Crystal & Space group & System & Functional & Remark & Formation energy [eV per atom] \\
\hline
Cs2RbIrF6 & I4/m & - & PBEsol & - & -2.28 \\
monoclinic Co3IrNi2 & P2/m, no. 10 & - & PET-OMat-S (machine-learned potential) & - & 0.03 \\
Ru3AgCu4 & P2/m & - & PBEsol & - & 0.33 \\
orthorhombic Ba4O2TeSe & Amm2, no. 38 & - & LDA & doubtful: it includes the strain energy of another functional's geometry & -2.27 \\
tetragonal Mn5CoZn4 & P4/mmm, no. 123 & - & HSE06 & - & -0.12 \\
tetragonal B2CSe & I-42d, no. 122 & - & AM05 & doubtful: it includes the strain energy of another functional's geometry & 0.06 \\
orthorhombic ordered CdS0.75Se0.25 & Pmc2_1, no. 26 & - & PBEsol+D3(BJ) & doubtful: it includes the strain energy of another functional's geometry & -0.62 \\
trigonal Sn3S3Se2Te & P3m1, no. 156 & - & MACE-MPA-0 (machine-learned potential) & doubtful: it includes the strain energy of another functional's geometry & -0.30 \\
rhombohedral FeNiTi2O6 & R3, no. 146 & - & PBEsol & - & -2.22 \\
trigonal Mg5SnS4Te2 & P3m1, no. 156 & - & MACE-MPA-0+D3(BJ) (machine-learned potential) & - & -1.01 \\
monoclinic Ru2As3Bi & Pm, no. 6 & - & RPA@r2SCAN & - & -0.27 \\
tetragonal NaInS2 & I-42d, no. 122 & - & PBEsol & - & -0.88 \\
tetragonal Li2MoTe4 & I-42m, no. 121 & - & r2SCAN+rVV10 & - & -0.40 \\
monoclinic WSn2S3Te2Se & Cm, no. 8 & - & rev-vdW-DF2 & - & -0.29 \\
monoclinic Pb2Ta2O7 & C2/m, no. 12 & - & WC & doubtful: it includes the strain energy of another functional's geometry & -2.27 \\
monoclinic In2Ga4Te5Se & Cm, no. 8 & - & r2SCAN+D3(BJ) & - & -0.45 \\
rhombohedral SrAg6F8 & R-3, no. 148 & - & LAK & doubtful: it includes the strain energy of another functional's geometry & -1.94 \\
HfRh5 & Cmmm & - & HSE06 & - & -0.58 \\
Ge4SiC5 & Cm & - & MACE-MPA-0 (machine-learned potential) & - & 0.52 \\
tetragonal ordered Mg0.8Zn0.2Se0.2Te0.8 & I-4m2, no. 119 & - & vdW-DF2 & - & -1.00 \\
cubic CsPo & Fm-3m, no. 225 & - & PBEsol & - & -0.24 \\
monoclinic Ag2ZnSnS3Te & Cm, no. 8 & Cm site ordering, fraction of unlike pairs = 67% & PET-OMat-S (machine-learned potential) & - & -0.31 \\
tetragonal YSc2SnC & P4/mmm, no. 123 & - & WC & doubtful: it includes the strain energy of another functional's geometry & -0.81 \\
La3AsS & P21/m & - & PET-MAD-S 1.6 (machine-learned potential) & - & -1.63 \\